Relaxed structures from a DFT study of an N vacancy near the interface of Si3N4 on the polar faces of GaN

They can include metastable forms and reference structures, such as a clean host or a free molecule. Learned potentials proposed many of the starting structures, and made any amorphous part.

A periodic cell (Ga75H21N145Si50, charge -2, net moment 1 μB), relaxed in r2SCAN:
291
Lattice="11.4786 0 0 -0.4415 11.4701 0 -0.2932 -0.2245 23.9293" pbc="T T T"
H 7.243 10.304 0.028
N 10.201 1.19 0.465
N 0.034 6.606 0.541
N 9.207 4.327 0.577
N 6.132 4.989 0.641
N 1.707 0.423 0.847
N 7.023 1.948 0.766
N 3.881 2.713 0.822
N 2.177 8.847 0.818
N 10.556 9.617 0.78
N 4.314 11.091 0.781
N 0.831 3.556 0.872
N 3.075 5.777 0.865
N 8.322 7.342 0.9
N 5.277 8.086 0.875
N 7.431 10.395 1.016
Ga 8.767 2.469 1.224
Ga 5.732 3.196 1.331
Ga 7.861 5.521 1.329
Ga 1.792 7.019 1.347
Ga 10.146 7.819 1.335
Ga 9.248 10.949 1.319
Ga 6.537 0.269 1.435
Ga 3.397 0.909 1.438
Ga 0.431 1.673 1.368
Ga 10.961 4.844 1.377
Ga 4.786 6.255 1.36
Ga 0.857 10.173 1.376
Ga 2.636 4.083 1.469
Ga 7.013 8.598 1.54
Ga 3.926 9.335 1.476
N 8.81 2.494 3.245
N 0.368 1.738 3.339
N 5.675 3.264 3.318
N 10.972 4.824 3.307
N 7.89 5.537 3.292
N 1.699 7.088 3.336
N 10.116 7.842 3.296
N 9.23 10.93 3.295
N 6.542 0.197 3.388
N 3.485 0.953 3.393
N 2.591 4.004 3.407
N 4.831 6.32 3.35
N 7.012 8.609 3.445
N 3.915 9.364 3.397
N 0.822 10.121 3.352
Ga 7.021 2.002 3.932
Ga 9.213 4.266 3.945
Ga 1.695 0.449 3.978
Ga 10.1 1.234 3.982
Ga 3.928 2.739 4.006
Ga 0.815 3.512 3.979
Ga 6.123 5.032 3.973
Ga 3.042 5.813 3.959
Ga -0.046 6.593 3.994
Ga 8.356 7.316 3.975
Ga 5.238 8.082 4.034
Ga 2.128 8.859 4.007
Ga 10.538 9.64 3.967
Ga 7.462 10.424 3.993
Ga 4.351 11.159 4.04
N 1.689 0.463 5.949
N 10.09 1.23 5.943
N 7.008 1.997 5.905
N 0.81 3.52 5.934
N 9.214 4.28 5.902
N 6.12 5.043 5.924
N 3.023 5.816 5.925
N -0.067 6.585 5.942
N 8.343 7.347 5.922
N 10.527 9.651 5.924
N 7.454 10.421 5.943
N 3.91 2.753 5.956
N 5.228 8.108 5.967
N 2.13 8.881 5.953
N 4.344 11.168 5.98
Ga 7.887 5.56 6.541
Ga 6.56 0.221 6.586
Ga 3.449 0.977 6.608
Ga 0.378 1.742 6.609
Ga 8.759 2.502 6.574
Ga 5.679 3.256 6.577
Ga 2.58 4.033 6.581
Ga 10.976 4.793 6.577
Ga 4.785 6.311 6.574
Ga 1.71 7.091 6.581
Ga 10.099 7.879 6.586
Ga 7.006 8.63 6.559
Ga 3.894 9.381 6.599
Ga 0.807 10.155 6.61
Ga 9.215 10.917 6.603
N 6.541 0.215 8.541
N 8.745 2.511 8.525
N 5.663 3.26 8.523
N 2.569 4.035 8.535
N 10.981 4.803 8.527
N 7.88 5.584 8.472
N 4.774 6.317 8.513
N 1.704 7.103 8.52
N 10.099 7.916 8.534
N 6.992 8.644 8.5
N 3.881 9.38 8.533
N 3.438 0.986 8.554
N 0.375 1.745 8.573
N 0.805 10.155 8.572
N 9.207 10.922 8.558
Ga 9.192 4.314 9.124
Ga 6.119 5.052 9.131
Ga -0.066 6.613 9.136
Ga 8.325 7.37 9.119
Ga 5.225 8.109 9.129
Ga 10.074 1.242 9.191
Ga 6.976 1.997 9.202
Ga 3.892 2.771 9.214
Ga 0.826 3.529 9.233
Ga 3.004 5.816 9.187
Ga 2.126 8.874 9.219
Ga 7.431 10.418 9.187
Ga 4.312 11.166 9.172
Ga 1.694 0.455 9.258
Ga 10.535 9.691 9.284
N 9.177 4.356 11.045
N 8.33 7.402 11.032
N 10.042 1.258 11.124
N 6.123 5.06 11.05
N 2.985 5.824 11.123
N -0.081 6.648 11.054
N 5.231 8.102 11.056
N 7.412 10.423 11.142
N 4.263 11.134 11.095
N 1.681 0.438 11.211
N 6.962 1.987 11.164
N 3.883 2.783 11.151
N 0.811 3.543 11.223
N 2.131 8.851 11.172
N 10.534 9.751 11.309
Ga 8.746 2.576 11.703
Ga 10.942 4.877 11.657
Ga 7.843 5.644 11.71
Ga 4.778 6.309 11.687
Ga 10.073 7.911 11.748
Ga 6.985 8.62 11.707
Ga 6.449 0.177 11.76
Ga 0.337 1.721 11.833
Ga 5.651 3.299 11.794
Ga 1.657 7.065 11.819
Ga 3.918 9.334 11.753
Ga 3.447 0.991 11.857
Ga 2.596 4.067 11.927
Ga 9.106 11.016 11.88
Ga 0.91 10.128 12
H 3.596 1.045 13.42
H 0.225 1.51 13.37
N 8.957 2.936 13.551
N 10.776 5.196 13.588
N 8.061 5.77 13.627
N 4.882 6.271 13.576
N 9.964 7.817 13.645
N 6.976 8.313 13.598
N 5.656 11.284 13.574
N 5.631 3.533 13.69
N 1.363 7.147 13.738
N 4.02 8.79 13.737
N 2.919 4.32 13.791
N 9.033 -0.039 13.914
N 1.507 9.828 13.941
H 6.584 3.737 13.981
H -0.033 4.529 14.012
Si 9.131 4.561 14.085
H 4.196 9.74 14.101
Si 8.365 7.411 14.165
Si 5.446 7.719 14.191
Si 4.548 4.762 14.292
Si -0.25 6.832 14.285
H 0.427 2.636 14.467
Si 2.354 8.366 14.462
H 9.342 10.95 14.463
Si 5.521 1.165 14.623
Si 6.969 11.1 14.637
Si 8.805 1.685 14.704
N 0.537 3.383 15.157
N 7.244 1.301 15.251
Si 2.176 3.883 15.259
Si 0.856 10.581 15.262
N 1.496 0.778 15.544
N 9.186 4.305 15.75
N 10.629 10.622 15.678
N 3.364 2.694 15.823
N 10.076 1.809 15.91
N 5.652 7.66 15.901
N 8.418 7.799 15.882
N 4.613 0.328 16.002
N 4.662 4.857 16.044
N -0.456 6.736 16.035
N 6.602 10.152 15.996
N 2.773 8.066 16.131
Si 10.593 3.43 16.183
Si -0.13 0.775 16.297
Si 3.018 1.14 16.302
H 8.992 5.067 16.386
N 1.914 5.235 16.399
Si 7.006 8.555 16.484
Si 4.564 3.339 16.91
Si 4.324 7.912 16.889
N 1.231 9.97 16.896
Si 9.722 7.492 16.952
Si 5.252 10.816 17
H 6.471 2.063 17.084
Si 3.419 5.373 17.19
Si 0.464 5.719 17.164
Si -0.422 10.139 17.289
N 11.041 4.163 17.641
Si 2.482 9.146 17.608
N 4.222 9.522 17.585
N 5.733 2.388 17.713
N 2.574 1.32 17.943
N 10.227 8.87 17.945
N -0.168 0.265 18.009
H 6.735 5.867 17.969
N 3.501 3.965 18.136
N 3.951 6.716 18.076
N 6.822 0.111 18.233
N 9.278 6.338 18.153
N 7.059 8.728 18.193
H 1.974 0.611 18.334
N 0.504 6.757 18.575
H 8.69 2.112 18.861
Si 2.777 2.692 18.933
Si 7.348 10.337 18.914
Si 7.821 5.824 18.961
Si 10.06 3.848 19.112
Si 5.849 1.332 19.209
N 9.656 2.16 19.175
N 2.067 8.837 19.346
Si 10.371 0.63 19.431
Si 10.498 6.44 19.387
N 8.972 10.636 19.539
N 8.399 4.364 19.6
Si 10.098 9.253 19.657
Si 4.143 6.327 19.809
Si 6.471 8.082 19.751
Si 1.488 7.287 19.934
N 4.999 -0.148 19.993
N 4.095 2.228 19.963
N 1.466 3.015 20.032
N 10.986 4.926 20.099
N 5.16 5.051 20.125
N 2.444 5.9 20.243
N 7.445 6.827 20.34
N 9.876 7.728 20.333
N 4.837 7.956 20.257
N 6.662 9.705 20.361
N 2.202 0.318 20.522
N 6.491 2.489 20.511
Si 1.188 4.654 20.625
N -0.019 9.865 20.596
Si 1.736 10.053 20.604
Si 5.024 3.5 20.686
Si 3.846 0.738 20.792
Si 4.783 9.701 20.823
Si 7.551 3.744 21.045
N 11.05 0.875 21.127
Si 1.183 1.579 21.069
H -0.386 10.679 21.105
Si 8.681 7.323 21.492
N 0.659 7.375 21.602
H 0.112 8.234 21.595
N 3.131 9.838 21.728
Si 7.285 10.044 21.943
N 8.438 0.229 22.189
N 4.424 3.661 22.332
N 0.827 4.814 22.348
N 9.549 5.942 22.351
N 8.233 8.7 22.371
N 5.549 10.109 22.44
N 4.139 0.936 22.469
Si 9.916 1.173 22.518
H 5.398 6.239 22.537
H 7.668 0.757 22.62
N 1.748 2.246 22.565
N 10.366 2.906 22.569
Si -0.162 6.198 22.647
Si 9.159 4.192 22.689
Si 5.699 4.796 22.735
Si 3.478 2.403 23.022
Si 4.065 10.81 22.956
Si 0.517 3.319 23.08
H 1.944 8.628 23.724
H 10.176 9.375 23.689
H 7.985 7.331 23.825
H 5.027 7.93 23.785

A periodic cell (Ga75H21N145Si50, charge -1), relaxed in r2SCAN:
291
Lattice="11.4786 0 0 -0.4415 11.4701 0 -0.2932 -0.2245 23.9293" pbc="T T T"
H 7.316 10.357 0.06
N 0.038 6.592 0.527
N 9.113 4.386 0.606
N 5.884 5.078 0.73
N 3.258 5.688 0.715
N 6.943 2 0.827
N 3.775 2.675 0.84
N 2.172 8.833 0.818
N 10.495 9.628 0.83
N 4.281 11.104 0.789
N 1.655 0.415 0.905
N 10.075 1.256 0.919
N 0.777 3.572 0.867
N 8.263 7.366 0.897
N 5.247 8.117 0.991
N 7.405 10.431 1.062
Ga 8.713 2.467 1.303
Ga 7.736 5.549 1.293
Ga 1.806 6.991 1.259
Ga 10.108 7.821 1.334
Ga 0.336 1.649 1.423
Ga 5.64 3.202 1.372
Ga 10.883 4.832 1.386
Ga 0.799 10.161 1.398
Ga 9.216 11.004 1.447
Ga 6.507 0.298 1.462
Ga 3.341 0.876 1.49
Ga 2.558 4.022 1.5
Ga 3.894 9.382 1.52
Ga 7.007 8.653 1.585
Ga 4.804 6.381 1.7
N 10.93 4.81 3.322
N 7.816 5.547 3.286
N 1.716 7.039 3.262
N 10.091 7.82 3.304
N 6.51 0.194 3.428
N 3.455 0.944 3.437
N 0.371 1.736 3.426
N 8.729 2.523 3.36
N 5.609 3.269 3.364
N 2.555 4.024 3.416
N 3.889 9.37 3.439
N 0.795 10.091 3.382
N 9.194 10.891 3.424
N 6.981 8.611 3.492
N 4.771 6.336 3.552
Ga 1.664 0.429 4.018
Ga 10.064 1.241 3.981
Ga 6.972 2.002 3.982
Ga 3.88 2.731 4.045
Ga 0.772 3.503 4.015
Ga 9.157 4.281 3.971
Ga 6.104 5.005 4.044
Ga -0.062 6.574 3.971
Ga 8.326 7.307 3.991
Ga 2.105 8.834 4.009
Ga 10.511 9.616 4.01
Ga 2.979 5.793 4.067
Ga 5.222 8.132 4.127
Ga 7.433 10.427 4.056
Ga 4.328 11.166 4.083
N 9.195 4.286 5.936
N -0.068 6.573 5.931
N 8.327 7.329 5.946
N 1.677 0.436 5.991
N 10.075 1.221 5.974
N 6.974 1.98 5.959
N 3.879 2.74 5.994
N 0.798 3.512 5.97
N 6.104 5.023 5.98
N 2.999 5.794 5.996
N 5.217 8.099 6.041
N 2.119 8.849 5.964
N 10.52 9.626 5.966
N 7.429 10.407 6.002
N 4.325 11.152 6.024
Ga 6.54 0.203 6.628
Ga 3.429 0.957 6.641
Ga 0.36 1.722 6.622
Ga 8.745 2.491 6.579
Ga 5.653 3.235 6.615
Ga 2.555 4.007 6.634
Ga 10.963 4.786 6.588
Ga 7.872 5.549 6.58
Ga 4.775 6.293 6.618
Ga 1.687 7.078 6.615
Ga 10.09 7.855 6.596
Ga 7.005 8.616 6.601
Ga 3.873 9.369 6.634
Ga 0.797 10.13 6.632
Ga 9.205 10.907 6.614
N 8.747 2.492 8.54
N 10.984 4.784 8.542
N 7.868 5.559 8.512
N 1.704 7.076 8.546
N 10.099 7.885 8.549
N 6.996 8.616 8.539
N 6.536 0.186 8.584
N 3.44 0.959 8.592
N 0.382 1.722 8.599
N 5.653 3.231 8.561
N 2.569 4.008 8.582
N 4.78 6.279 8.56
N 3.881 9.35 8.567
N 0.811 10.132 8.599
N 9.207 10.897 8.578
Ga 9.197 4.293 9.128
Ga -0.067 6.589 9.15
Ga 8.33 7.342 9.137
Ga 5.23 8.076 9.148
Ga 10.078 1.219 9.191
Ga 6.985 1.972 9.197
Ga 3.89 2.739 9.24
Ga 6.121 5.008 9.172
Ga 3.005 5.792 9.212
Ga 2.126 8.846 9.232
Ga 7.438 10.391 9.201
Ga 4.309 11.134 9.2
Ga 1.696 0.433 9.282
Ga 0.822 3.504 9.252
Ga 10.536 9.665 9.285
N 9.197 4.335 11.048
N 8.344 7.363 11.047
N 10.062 1.232 11.13
N 6.141 4.973 11.118
N -0.066 6.624 11.064
N 5.25 8.04 11.076
N 4.277 11.085 11.133
N 6.991 1.952 11.16
N 3.897 2.744 11.186
N 0.829 3.519 11.249
N 3.005 5.797 11.151
N 2.149 8.812 11.173
N 7.426 10.387 11.165
N 1.71 0.415 11.251
N 10.552 9.727 11.315
Ga 6.475 0.15 11.738
Ga 8.774 2.556 11.684
Ga 10.957 4.856 11.66
Ga 7.871 5.609 11.732
Ga 4.8 6.249 11.707
Ga 10.088 7.887 11.746
Ga 7.002 8.579 11.71
Ga 0.35 1.696 11.848
Ga 5.668 3.204 11.787
Ga 1.668 7.038 11.824
Ga 3.931 9.271 11.755
Ga 3.474 0.949 11.887
Ga 2.613 4.045 11.935
Ga 9.127 10.989 11.873
Ga 0.935 10.091 11.991
H 3.667 1.088 13.447
H 0.217 1.498 13.385
N 8.958 2.94 13.526
N 6.131 0.026 13.576
N 10.795 5.187 13.586
N 8.086 5.751 13.649
N 5.047 6.109 13.59
N 9.988 7.805 13.638
N 7 8.281 13.597
N 1.391 7.113 13.744
N 4.082 8.668 13.725
N 3 4.29 13.791
N 9.047 -0.03 13.911
N 5.625 3.136 13.878
N 1.636 9.798 13.886
H 0.003 4.532 13.996
H 6.602 3.397 14.065
Si 9.162 4.549 14.09
H 4.265 9.605 14.118
Si 8.397 7.399 14.166
Si 5.512 7.615 14.197
Si -0.23 6.824 14.278
H 0.541 2.663 14.408
Si 4.6 4.663 14.356
H 9.368 10.946 14.444
Si 2.405 8.313 14.46
Si 5.689 1.358 14.63
Si 6.994 11.162 14.638
Si 8.894 1.695 14.678
N 0.626 3.4 15.111
Si 0.976 10.57 15.183
N 7.336 1.37 15.303
Si 2.235 3.931 15.268
N 1.62 0.773 15.466
N 10.733 10.608 15.518
N 10.203 1.808 15.806
N 3.436 2.767 15.841
N 9.243 4.262 15.751
N 4.723 0.506 15.924
N 5.691 7.665 15.902
N 8.442 7.803 15.873
N -0.425 6.747 16.019
N 6.626 10.182 15.963
Si 10.696 3.432 16.135
N 4.757 4.876 16.075
N 2.825 8.036 16.132
Si -0.02 0.75 16.161
Si 3.087 1.206 16.272
H 9.055 5.024 16.392
N 1.997 5.287 16.38
Si 7.037 8.576 16.468
N 1.277 9.941 16.805
Si 9.736 7.47 16.944
Si 4.375 7.954 16.894
Si 4.617 3.39 16.978
Si 5.297 10.897 16.963
Si 0.537 5.771 17.134
Si -0.382 10.094 17.147
H 6.526 2.117 17.161
Si 3.488 5.431 17.2
N 4.227 9.609 17.5
N -0.305 4.22 17.551
Si 2.507 9.162 17.586
N -0.071 0.217 17.833
N 5.775 2.444 17.768
N 2.647 1.378 17.919
N 10.254 8.875 17.876
H 6.768 5.745 17.998
H 8.929 2.171 18.102
N 9.3 6.313 18.147
N 4.026 6.761 18.099
N 6.805 0.153 18.226
N 3.555 4.035 18.167
N 7.053 8.753 18.171
H 2.084 0.647 18.326
N 0.538 6.792 18.555
N 9.754 2.178 18.697
Si 2.842 2.747 18.948
Si 7.34 10.37 18.887
Si 10.169 3.871 18.953
Si 7.853 5.742 18.992
Si 10.403 0.668 19.128
Si 5.815 1.374 19.255
N 2.069 8.886 19.321
Si 10.527 6.465 19.37
N 8.986 10.693 19.38
N 8.512 4.242 19.482
Si 10.103 9.302 19.585
Si 6.506 8.094 19.745
Si 4.186 6.357 19.854
Si 1.508 7.326 19.923
N 4.987 -0.118 20
N 4.127 2.28 20.012
N 1.527 3.082 20.009
N 11.028 4.929 20.042
N 5.196 5.117 20.275
N 2.47 5.951 20.254
N 7.481 6.816 20.314
N 9.888 7.779 20.285
N 4.867 7.993 20.266
N 6.688 9.729 20.345
N 2.184 0.367 20.478
N 6.454 2.518 20.556
Si 1.218 4.692 20.62
N -0.044 9.942 20.556
Si 1.718 10.104 20.581
Si 3.826 0.768 20.796
N 10.975 1.091 20.751
Si 8.008 3.174 20.791
Si 5.043 3.579 20.819
Si 4.791 9.728 20.822
Si 1.128 1.635 20.957
H -0.437 10.742 21.056
Si 8.698 7.358 21.466
N 0.651 7.393 21.58
H 0.085 8.241 21.578
Si 9.537 1.619 21.658
N 3.108 9.864 21.712
Si 7.293 10.073 21.938
N 8.449 0.234 22.138
N 0.829 4.81 22.344
N 9.548 5.995 22.331
N 4.153 3.683 22.402
N 8.218 8.709 22.357
N 5.537 10.135 22.433
N 4.09 0.941 22.478
N 1.59 2.18 22.539
H 7.674 0.754 22.567
N 10.26 2.987 22.564
Si -0.175 6.2 22.626
Si 9.018 4.289 22.715
H 4.529 6.311 22.65
Si 3.295 2.312 23.043
Si 4.045 10.813 22.959
Si 0.407 3.304 23.067
Si 4.297 5.066 23.392
H 1.951 8.679 23.726
H 10.087 9.444 23.742
H 7.932 7.393 23.825
H 4.974 7.857 23.9

A periodic cell (Ga75H21N145Si50, net moment 1 μB), relaxed in r2SCAN:
291
Lattice="11.4786 0 0 -0.4415 11.4701 0 -0.2932 -0.2245 23.9293" pbc="T T T"
H 7.337 10.357 0.06
N 0.037 6.596 0.523
N 9.115 4.385 0.608
N 5.892 5.078 0.733
N 3.269 5.695 0.699
N 6.949 1.999 0.816
N 3.783 2.684 0.83
N 2.175 8.838 0.816
N 10.499 9.633 0.831
N 4.282 11.108 0.789
N 1.66 0.421 0.891
N 10.078 1.257 0.9
N 0.783 3.577 0.864
N 8.267 7.368 0.902
N 5.251 8.121 0.987
N 7.411 10.433 1.062
Ga 8.717 2.463 1.313
Ga 7.746 5.552 1.305
Ga 1.805 6.999 1.261
Ga 10.109 7.829 1.342
Ga 0.337 1.648 1.425
Ga 5.652 3.199 1.383
Ga 10.886 4.833 1.392
Ga 0.803 10.169 1.402
Ga 6.514 0.3 1.467
Ga 3.341 0.881 1.493
Ga 2.563 4.028 1.5
Ga 3.897 9.384 1.524
Ga 9.222 11.009 1.454
Ga 7.011 8.656 1.591
Ga 4.811 6.389 1.706
N 10.933 4.812 3.322
N 7.82 5.548 3.29
N 1.719 7.041 3.258
N 10.095 7.824 3.307
N 6.514 0.196 3.427
N 3.458 0.949 3.435
N 0.373 1.738 3.422
N 8.733 2.523 3.359
N 5.615 3.27 3.365
N 2.56 4.028 3.411
N 3.892 9.372 3.439
N 0.8 10.096 3.381
N 9.198 10.896 3.425
N 6.984 8.614 3.494
N 4.774 6.339 3.553
Ga 1.667 0.433 4.023
Ga 10.068 1.244 3.991
Ga 6.976 2.002 3.99
Ga 3.884 2.734 4.048
Ga 0.777 3.505 4.016
Ga 9.161 4.281 3.976
Ga 6.107 5.007 4.049
Ga -0.059 6.577 3.974
Ga 8.33 7.31 3.996
Ga 2.108 8.838 4.011
Ga 10.515 9.62 4.014
Ga 2.982 5.796 4.07
Ga 5.225 8.136 4.132
Ga 7.437 10.429 4.06
Ga 4.331 11.17 4.086
N 9.198 4.287 5.938
N -0.065 6.574 5.932
N 8.33 7.331 5.948
N 1.68 0.439 5.992
N 10.078 1.223 5.978
N 6.977 1.982 5.962
N 3.882 2.743 5.994
N 0.802 3.514 5.969
N 6.106 5.025 5.982
N 3.002 5.796 5.996
N 5.219 8.101 6.044
N 2.121 8.851 5.964
N 10.523 9.629 5.968
N 7.432 10.41 6.004
N 4.327 11.155 6.024
Ga 6.542 0.205 6.631
Ga 3.432 0.96 6.644
Ga 0.364 1.725 6.626
Ga 8.748 2.493 6.583
Ga 5.655 3.237 6.619
Ga 2.557 4.009 6.636
Ga 10.966 4.787 6.589
Ga 7.875 5.551 6.582
Ga 4.777 6.295 6.621
Ga 1.69 7.08 6.617
Ga 10.094 7.857 6.597
Ga 7.008 8.618 6.604
Ga 3.875 9.371 6.636
Ga 0.8 10.133 6.633
Ga 9.208 10.909 6.617
N 8.749 2.492 8.543
N 10.987 4.785 8.544
N 7.87 5.56 8.514
N 1.706 7.077 8.548
N 10.102 7.887 8.549
N 6.998 8.617 8.541
N 6.537 0.187 8.586
N 3.442 0.962 8.595
N 0.384 1.724 8.602
N 5.655 3.231 8.564
N 2.571 4.009 8.584
N 4.781 6.28 8.563
N 3.883 9.352 8.569
N 0.813 10.135 8.601
N 9.21 10.9 8.58
Ga 9.199 4.294 9.128
Ga -0.065 6.59 9.149
Ga 8.332 7.343 9.136
Ga 5.232 8.077 9.146
Ga 10.081 1.22 9.192
Ga 6.987 1.972 9.198
Ga 3.891 2.741 9.242
Ga 6.123 5.009 9.171
Ga 3.006 5.793 9.213
Ga 2.127 8.847 9.23
Ga 7.44 10.392 9.199
Ga 4.311 11.136 9.2
Ga 1.699 0.436 9.284
Ga 0.824 3.506 9.254
Ga 10.539 9.666 9.282
N 9.198 4.334 11.049
N 8.345 7.364 11.048
N 10.066 1.233 11.133
N 6.142 4.974 11.119
N -0.065 6.625 11.065
N 5.251 8.04 11.077
N 4.278 11.086 11.135
N 6.992 1.951 11.164
N 3.898 2.746 11.192
N 3.005 5.795 11.157
N 2.148 8.812 11.174
N 7.428 10.388 11.165
N 1.714 0.419 11.257
N 0.832 3.521 11.254
N 10.554 9.728 11.315
Ga 6.478 0.148 11.735
Ga 8.776 2.555 11.683
Ga 10.957 4.857 11.656
Ga 7.873 5.609 11.726
Ga 4.801 6.249 11.702
Ga 10.089 7.889 11.743
Ga 7.003 8.581 11.705
Ga 3.931 9.271 11.746
Ga 5.671 3.206 11.781
Ga 1.667 7.039 11.819
Ga 3.479 0.95 11.889
Ga 0.352 1.699 11.851
Ga 2.614 4.045 11.937
Ga 9.13 10.989 11.866
Ga 0.934 10.094 11.984
H 0.219 1.508 13.391
H 3.692 1.099 13.454
N 8.956 2.939 13.528
N 6.135 0.016 13.577
N 10.793 5.187 13.585
N 8.082 5.751 13.647
N 5.043 6.106 13.591
N 9.989 7.805 13.639
N 6.999 8.284 13.596
N 1.392 7.109 13.746
N 4.079 8.667 13.722
N 3.005 4.272 13.81
N 9.049 -0.03 13.913
N 5.625 3.133 13.891
N 1.635 9.803 13.886
H 0.002 4.534 13.99
H 6.604 3.393 14.073
Si 9.158 4.549 14.086
H 4.266 9.606 14.107
Si 8.396 7.397 14.159
Si 5.51 7.615 14.187
Si -0.231 6.822 14.273
H 0.541 2.677 14.405
Si 4.608 4.659 14.354
Si 2.401 8.318 14.449
H 9.373 10.946 14.441
Si 5.695 1.352 14.619
Si 6.999 11.155 14.636
Si 8.894 1.691 14.675
N 0.626 3.404 15.12
Si 0.978 10.578 15.181
N 7.336 1.364 15.307
Si 2.231 3.932 15.281
N 1.626 0.783 15.474
N 10.736 10.617 15.517
N 9.238 4.266 15.75
N 10.2 1.811 15.812
N 4.721 0.521 15.928
N 3.425 2.798 15.913
N 5.687 7.665 15.895
N 8.44 7.799 15.87
N -0.422 6.742 16.02
N 6.626 10.18 15.968
Si 10.689 3.435 16.131
N 4.774 4.883 16.084
N 2.817 8.037 16.128
Si -0.021 0.756 16.164
Si 3.088 1.213 16.283
H 9.056 5.033 16.385
N 2.002 5.268 16.422
Si 7.035 8.57 16.461
N 1.274 9.948 16.806
Si 9.736 7.469 16.935
Si 4.37 7.98 16.869
Si 4.659 3.401 16.99
Si 5.296 10.901 16.953
Si 0.526 5.768 17.143
Si -0.387 10.096 17.143
H 6.54 2.102 17.162
Si 3.507 5.449 17.185
N 4.221 9.619 17.497
N -0.313 4.215 17.554
Si 2.499 9.165 17.582
N -0.075 0.215 17.837
N 5.798 2.438 17.776
N 2.641 1.393 17.928
N 10.249 8.873 17.872
H 6.764 5.723 17.978
H 8.943 2.158 18.076
N 9.29 6.31 18.139
N 4.02 6.786 18.081
N 6.807 0.143 18.226
N 3.635 4.075 18.237
N 7.047 8.735 18.171
H 2.062 0.673 18.336
N 0.515 6.791 18.563
N 9.742 2.167 18.704
Si 10.162 3.858 18.95
Si 7.334 10.354 18.886
Si 2.841 2.752 18.957
Si 7.854 5.724 18.966
Si 10.397 0.66 19.13
Si 5.828 1.347 19.248
N 2.061 8.884 19.319
Si 10.503 6.457 19.373
N 8.975 10.685 19.384
N 8.504 4.23 19.477
Si 10.085 9.294 19.579
Si 6.497 8.076 19.737
Si 4.108 6.42 19.806
Si 1.468 7.341 19.927
N 4.987 -0.121 19.992
N 4.114 2.263 20.017
N 1.524 3.093 20.003
N 11.01 4.923 20.041
N 5.114 5.054 20.1
N 2.45 5.972 20.252
N 7.434 6.762 20.316
N 9.84 7.77 20.277
N 4.856 7.972 20.275
N 6.672 9.709 20.341
N 2.17 0.365 20.473
N 6.452 2.517 20.554
Si 1.192 4.695 20.621
N -0.058 9.929 20.551
Si 1.702 10.103 20.576
Si 3.813 0.741 20.798
N 10.971 1.087 20.752
Si 8.017 3.164 20.795
Si 5.027 3.507 20.832
Si 4.784 9.729 20.825
Si 1.121 1.637 20.956
H -0.456 10.721 21.062
Si 8.672 7.332 21.471
N 0.619 7.396 21.571
H 0.054 8.244 21.576
Si 9.538 1.605 21.672
N 3.104 9.877 21.698
Si 7.279 10.059 21.938
N 8.446 0.216 22.139
N 0.821 4.816 22.34
N 9.536 5.984 22.328
N 4.177 3.692 22.389
N 8.182 8.681 22.352
N 5.526 10.129 22.428
N 4.093 0.942 22.471
N 1.6 2.194 22.528
H 7.695 0.731 22.618
N 10.262 2.984 22.561
Si -0.189 6.201 22.634
H 4.581 6.269 22.606
Si 9.017 4.281 22.726
Si 3.3 2.312 23.042
Si 4.043 10.815 22.967
Si 0.409 3.307 23.069
Si 4.311 5.064 23.413
H 1.951 8.685 23.725
H 10.1 9.454 23.743
H 7.931 7.394 23.831
H 4.983 7.867 23.896
